Calculated properties

We ran MACE-MPA-0 (machine-learned potential) on PtZn₂Cu₄ (I4/mmm, #139) and found that its cell volume per atom is 14.5 A^3/atom. We ran hybrid DFT (HSE06) on Li₂SiS₃ (Cc, #9) and found that its CBM effective mass is 0.47 m_0.